Computed values

CaMgTi4O8 (space group Amm2) was studied in HISS (remark: doubtful: the run may have ended in a false, metastable or unconverged electronic or spin state), where its ΔE_mix vs. Cmcm CaTi2O4 and Cmcm MgTi2O4 equals -3.899 meV per atom.